First-principles data

## tetragonal Ge1 In2 Te4 [I-4, No. 82]
PET-MAD-S 1.6 (machine-learned potential) results
ΔE_f: -0.27 eV/atom

## rhombohedral C3 Lu1 N6 Y1 [R3, No. 146]
PBEsol results
electron band mass: 1.27 m₀

## tetragonal Al10 Cu2 Mo1 W3 [P4/mmm, No. 123], (001) in-plane biaxial strain of -0.5%
PBEsol results
remark: doubtful: the average over energy may be far from the value at the Fermi level itself, and can even change the other way
electronic DOS in a window of about ±0.4 eV centered on the Fermi energy: 0.175 states/eV per atom

## orthorhombic Hf1 O2 [Pmn2_1, No. 31], [100]–[010] shear strain: +2.25%
LDA (VWN) results
calculated VBM–CBM gap: 3.67 eV
measured: Hf1 O2 (phase not stated): band gap = 6.0 eV (gate oxide)

## monoclinic Bi1 Ca1 F6 [C2/m, No. 12]
r2SCAN+D3(BJ) results
lattice constant a: 5.599 Å
lattice constant c: 5.570 Å
calculated density: 4.821 g/cm^3
average nearest-neighbor distance: 2.149 Å
interaxial angle β in the conventional cell: 100.7 deg

## hexagonal Gd2O3 [P-3m1, No. 164]
TASK results
magnetic moment per atom: 2.80 Bohr magnetons per atom

## BaSrSc4O8 [F-43m]
GW (G0W0 from r2SCAN) results
calculated VBM–CBM gap: 5.30 eV

## Ga5Al3Se7S [P3m1], +4.5% shear strain between [11-20] and [0001]
PET-OMat-S+D3(BJ) (machine-learned potential) results
strain-induced change in total energy: 1.109 meV/atom
shear component of the stress tensor: 0.291 GPa

## orthorhombic Co1 Pt2 Si1 [Fmmm, No. 69]
PET-OMat-S (machine-learned potential) results
wavenumber of the lowest-lying optical phonon at the Brillouin zone centre (negative if imaginary): 34.19 cm⁻¹

## tetragonal Ir3 Ru13 [P4/mmm, No. 123]
PBEsol results
remark: without LO-TO splitting
highest-frequency Γ mode without LO–TO splitting: 196 cm⁻¹

## RaSnH6 [R-3]
PBEsol results
harmonic average of the effective mass of holes over crystal directions: 0.765 m₀
G_Hill: 17.12 GPa
VRH-averaged elastic modulus E: 43.47 GPa
elastic stiffness coefficient c11: 64.15 GPa
elastic stiffness coefficient c12: 13.16 GPa

## rhombohedral Hg2 Mg1 Se4 Zn1 [R3m, No. 160], cell parameters taken from MgHg2ZnS4
HSE06 results
calculated minimum vertical band gap: 1.338 eV